Computed values

a single Au atom adsorbed on Pd(100) was studied in DFT-PBEsol, where its shortest distance to an Pd atom at the transition state of the lowest-barrier hop equals 2.56 Å, its height h at the TS of the most favorable hop, above the top atom of the clean surface equals 2.08 Å, its Bader charge at the saddle point of the lowest-barrier hop equals -0.13 e and its magnitude of the adatom's Hirshfeld magnetic moment (spin only) at the easiest hop's transition state equals 0.00 μB.